Simulation summary

1. C, sheet, +4.8% uniaxial strain in its plane, at right angles to a shortest lattice vector: PBE (remark: doubtful) work function 4.38 eV
2. BiGaN2 (#166): PBE density of states within about 0.2 eV of the Fermi level 0.074 states/eV per atom
3. RhCoNi2 (#12): SevenNet-l3i5 (machine-learned potential) volume 11.7 Å³ per atom
4. B2AsSb (#160), uniaxial [0001] strain of -2%: PBE volume 16.1 Å³ per atom
5. CoPdNi (#156), under biaxial strain of -3% in the (11-20) plane: PBEsol magnetic moment 0.89 μB per atom
6. ordered GaSe0.125S0.875 (#156): r2SCAN calculated band gap 1.76 eV
7. HfNbO4 (#115), pressurized to 5 GPa: revPBE density of states within about 0.2 eV of the Fermi level 0.649 states/eV per atom
8. Al3B5N8 (#5): optB88-vdW (remark: doubtful) hole mass (harmonic mean over directions) 1.426 m_e